{"formula": "FePtNi2", "sg": "Pmmm", "case": "(001) biaxial strain, ε = +0.8%", "xc": "MACE-MPA-0 (machine-learned potential)", "volume per atom [Å^3/atom]": 12.7}
{"formula": "manganese trichloride", "case": "two-dimensional structure, at the lattice parameters of TiCl3", "xc": "DFT (LDA)", "calculated band gap [eV]": 0.00}
{"formula": "Ba2TiPbO6", "sg": "P4/mmm", "xc": "SevenNet-0 (machine-learned potential)", "elastic tensor component C44 [GPa]": 73.05}
{"formula": "Cd3S3O10", "sg": "P2_1", "xc": "DFT-PBE", "remark": "doubtful", "m_h* (harmonic average over directions) [mₑ]": 4.521}